DFT results

Task: estimate the mBEEF result for AuC4N3 [Ima2] (remark: doubtful: it includes the strain energy of another functional's geometry).
Answer: formation energy 0.47 eV per atom

Task: estimate the DFT-PBEsol result for CaAg$_{2}$Se$_{2}$ [No. 164].
Answer: formation energy -0.83 eV per atom

Task: estimate the DFT-r2SCAN result for HfZr2TiN4 [Cmmm].
Answer: formation energy -1.89 eV per atom

Task: estimate the DFT-HSE06 result for Sr$_{2}$BiF$_{2}$ [No. 139].
Answer: formation energy -2.81 eV per atom

Task: estimate the DFT-r2SCAN result for CsAgSn$_{2}$O$_{3}$ [No. 5].
Answer: formation energy -1.10 eV per atom

Q: What does DFT (LDA) give for RbKAuP [No. 40]?
A: The formation energy is -0.50 eV per atom.

Q: What does DFT-PBEsol give for RbLiMgCl4 [I4mm]?
A: The formation energy is -1.81 eV per atom.

Task: estimate the optB88-vdW result for In$_{2}$Al$_{2}$AsBi$_{3}$ [No. 156].
Answer: formation energy -0.05 eV per atom

Task: estimate the DFT-HSE06 result for TiCu$_{2}$ [No. 191] (remark: doubtful: it includes the strain energy of another functional's geometry).
Answer: formation energy -0.03 eV per atom

Task: estimate the revTPSS result for Cd$_{2}$Sn$_{2}$AsP$_{2}$Sb [No. 5] (remark: doubtful: it includes the strain energy of another functional's geometry).
Answer: formation energy -0.02 eV per atom

Q: What does MACE-MPA-0 (machine-learned potential) give for LiBaTlSb$_{2}$ [No. 119]?
A: The formation energy is -0.57 eV per atom.

Q: What does AM05 give for ZrCuAl$_{2}$ [No. 123]?
A: The formation energy is -0.43 eV per atom.

Task: estimate the r2SCAN+rVV10 result for PtAu$_{2}$Zn [No. 119].
Answer: formation energy -0.21 eV per atom

Q: What does OFR2 give for SrCaCo$_{4}$Ge$_{4}$ [No. 65] (remark: doubtful: it includes the strain energy of another functional's geometry)?
A: The formation energy is -0.46 eV per atom.

Q: What does DFT-HSE06 give for RbKSe$_{6}$ [No. 12]?
A: The formation energy is -0.33 eV per atom.

Q: What does RPA@r2SCAN give for Nb2InC [R-3m]?
A: The formation energy is -0.47 eV per atom.

Task: estimate the DFT-r2SCAN result for LiAgF2 [P63/mmc].
Answer: formation energy -2.15 eV per atom

Task: estimate the DFT-HSE06 result for MgTaN2 [I41/amd].
Answer: formation energy -1.16 eV per atom

Task: estimate the DFT-r2SCAN result for CaLaZnNbO$_{6}$ [No. 1].
Answer: formation energy -3.01 eV per atom

Task: estimate the DFT (LDA) result for Fe$_{2}$P$_{2}$O$_{7}$ [No. 12] (remark: doubtful: it includes the strain energy of another functional's geometry).
Answer: formation energy -1.97 eV per atom

Q: What does DFT-PBEsol give for TiCu$_{2}$Al$_{3}$ [No. 6]?
A: The formation energy is -0.25 eV per atom.

Task: estimate the LAK result for Ti$_{2}$Co [No. 139].
Answer: formation energy -0.23 eV per atom

Task: estimate the DFT-r2SCAN result for W$_{3}$Ge [No. 123].
Answer: formation energy 0.38 eV per atom

Q: What does PET-OMAD-S (machine-learned potential) give for Al$_{5}$P$_{2}$As$_{2}$Sb [No. 44]?
A: The formation energy is -0.40 eV per atom.

Task: estimate the DFT-HSE06 result for BaZnCd$_{3}$ [No. 107].
Answer: formation energy -0.25 eV per atom

Task: estimate the DFT-PBEsol result for YAuNi [No. 74].
Answer: formation energy -0.54 eV per atom

Task: estimate the PET-MAD-S 1.6 (machine-learned potential) result for VTa$_{2}$N$_{3}$ [No. 155].
Answer: formation energy -1.37 eV per atom

Q: What does DFT-PBEsol give for Ta2V2W3 [R-3m]?
A: The formation energy is -0.05 eV per atom.

Q: What does MACE-MPA-0 (machine-learned potential) give for Ti$_{2}$NbAl$_{5}$ [No. 25]?
A: The formation energy is -0.39 eV per atom.

Q: What does AM05 give for BAl$_{4}$As$_{5}$ [No. 82]?
A: The formation energy is -0.26 eV per atom.

Experiment gives TiRh (phase not stated) a formation enthalpy of -143 kJ/mol (calorimetry at 1400 K, high-temperature mixing calorimetry).
Task: estimate the DFT-HSE06 result for TiRh [No. 65] (remark: doubtful: it includes the strain energy of another functional's geometry).
Answer: formation energy -0.94 eV per atom

Task: estimate the DFT-HSE06 result for Cu$_{3}$Ag$_{3}$Al$_{2}$ [No. 189] (remark: doubtful: it includes the strain energy of another functional's geometry).
Answer: formation energy -0.09 eV per atom